First-principles data

lanthanum metaphosphate [C222<sub>1</sub>], N<sub>O</sub> (site 4 of 5), 1/18 substitution
functional: DFT-PBEsol
total spin magnetic moment of the cell: 1 μ_B

La4HfTi3O14 [R-3m]
functional: MACE-MPA-0 (machine-learned potential)
aggregate shear-wave velocity V<sub>S</sub>: 3.684 km/s
Debye temperature from elastic constants: 515.7 K

SSeW, neutral Va<sub>S</sub> in a sheet, supercell size: 36 atoms
functional: DFT-PBE
remark: doubtful
EA: 4.45 eV

In2Ga3P5 [R3m], (11-20) surface, 5.9 Å film
functional: DFT-PBEsol
EA: 4.89 eV

face-centered cubic gold, (111) face, 7.2 Å slab
functional: DFT-PBE
nearest-neighbor distance averaged over all atoms: 2.952 Å
geometric slab thickness excluding atomic radii: 4.835 Å
closest atom–atom distance: 2.952 Å

B2 cobalt aluminide, Ni<sub>Co</sub>, 25% Ni substitution
functional: DFT-PBEsol
DOS within ~0.4 eV of E<sub>F</sub>: 0.532 states/eV per atom
spin polarisation near the Fermi level: 12.37 %
total spin magnetic moment of the cell: 0.711 μ_B
highest spin magnetic moment among all atomic sites: 0.232 μ_B

FKNb<sub>4</sub>O<sub>5</sub> [P4/mmm], B<sub>O</sub> (4-fold site), 10% B substitution
functional: LAK
DOS within ~0.4 eV of E<sub>F</sub>: 0.258 states/eV per atom

C11b Cr2Al [I4/mmm], Si substituting for Al, 1 in 9
functional: DFT (LDA)
remark: doubtful: it includes the strain energy of another functional's geometry
substitution energy: -0.47 eV